Calculated properties

* Al5As2Sb3 (space group I-4m2, no. 119): PBE+D3(BJ) E_form -0.20 eV/atom
* CdMg2ZnTe4 (space group P-42m), +2% uniaxial strain along [100]: HSE06@PBE calculated Eg 2.29 eV
* HgBe3S2Se2 (space group Pmm2): DFT (LDA) (remark: doubtful: it includes the strain energy of another functional's geometry) E_form -0.75 eV/atom
* GaAlPSb (space group P3m1, no. 156): DFT (LDA) (remark: doubtful: the gap is so narrow that the bands may be inverted) directionally averaged hole effective mass (harmonic mean) 0.164 m_e
* Fe2CoNi (space group Fm-3m, no. 225), at 6 GPa: DFT-PBE net spin moment 2.02 Bohr magnetons per atom
* CuAl7 (space group C2/m, no. 12), at 6 GPa: DFT-PBEsol cell volume per atom 14.6 Å³/atom
* InGaS2 (space group P63mc): DFT (LDA) directionally averaged hole effective mass (harmonic mean) 0.255 m_e
* Ba2YTaO6 (space group P4/mmm): DFT-PBEsol CBM effective mass 0.62 m_e